Simulation summary

With DFT-PBEsol, we obtain for NiAs-type TiTe an electronic density of states near the Fermi level (within about 0.2 eV) of 0.641 states/eV per atom.
With DFT-PBEsol, we obtain for Ru9Rh [P-6m2] ((0001)-plane biaxial strain: -1.2%) an electronic density of states near the Fermi level (within about 0.2 eV) of 0.803 states/eV per atom, a ΔE vs. the undeformed cell of 8.878 meV atom⁻¹ and an average in-plane normal stress (+ tensile, − compressive) of -9.272 GPa.
With DFT-PBE, we obtain for Fe2Co3Pd3 [P-4m2] (keeping the Fe2Co3Ni3 lattice) an electronic density of states near the Fermi level (within about 0.2 eV) of 0.664 states/eV per atom, a degree of spin polarisation around E_F of -48.46 % and a maximum site-projected spin moment of 2.895 μB.
Calculations on NaAgHgO2 [I4mm] (P = 5 GPa) with DFT-PBEsol yield an electronic density of states near the Fermi level (within about 0.2 eV) of 0.123 states/eV per atom.